DFT results

SrSe3 [P-4]; r2SCAN+rVV10; density 5.24 g/cm³; energy above competing phases 54 meV/atom; cohesive energy 3.65 eV/atom
TlCa2I5 [Cmcm]; HSE06; volume 42.5 Å³/atom
In2MgSiP4 [I-4, tetragonal]; G0W0 with spin-orbit coupling; calculated band gap 2.23 eV
intermetallic Gd2Mn2Ni5Cu3 (10-11) [R3m, rhombohedral]; r²SCAN; surface energy 1.67 J/m2
Ga4CdSb4Se [R3m, rhombohedral]; r2SCAN's bands fitted to HSE06's (with spin-orbit coupling); band gap of the bands used, in HSE06 with spin-orbit coupling 0.75 eV
MgSb3Te2 [P-3m1, trigonal]; r2SCAN+rVV10; shear modulus 16 GPa; Young's modulus 44 GPa
β-RuP4 [P-1]; r²SCAN; magnetic moment 0.00 μB/atom
intermetallic La6YCd [P-62c, hexagonal]; r²SCAN; shear modulus 13 GPa; Young's modulus 34 GPa